* SrCa5O6 (No. 12): r²SCAN C46 3.3 GPa
* CrGePO (P4/nmm): r²SCAN Cr 3d PDOS at EF (states/eV/Cr atom) 0.15, Ge 4s PDOS at EF (states/eV/Ge atom) 0.078, Ge 4p PDOS at EF (states/eV/Ge atom) 0.20, P 3p PDOS at EF (states/eV/P atom) 0.12, O 2p PDOS at EF (states/eV/O atom) 0.024
* Co4GaS8 (No. 216): r²SCAN computed electronic band gap 0.00 eV
* GdCuOSe (P4/nmm): r2SCAN shifted to the HSE06 gap computed E_onset − Eg 0.05 eV, threshold energy for direct absorption of 10 per micrometer 3.14 eV, absorption coefficient at 589 nm from direct transitions 0.00 per μm, photovoltaic efficiency limit of a 0.5 μm film from direct optical transitions 11.9 %